Computed values

| compound | symmetry | method | E_f [eV/atom] | measured |
|---|---|---|---|---|
| monoclinic Cr3Se4 | C2/m | r2SCAN+rVV10 | -0.83 | - |
| epsilon-FeSi | P213 | DFT (r2SCAN) | -0.27 | formation enthalpy -19.2 kcal/mol (FeSi type) |
| Ba(BF4)2 | C2/m, #12 | DFT (r2SCAN) | -3.50 | - |
| LiIr3 | P6_3/mmc, #194 | DFT (r2SCAN) | 0.03 | - |
| Cd7ZnTe8 | F-43m | r2SCAN+rVV10 | -0.51 | - |
| KLiBeF4 | P6_3, #173 | DFT (r2SCAN) | -3.33 | - |
| Hg2Cd2ZnTe5 | I-4m2 | r2SCAN+rVV10 | -0.37 | - |
| Ag3ZrF7 | Cm | DFT (r2SCAN) | -2.50 | - |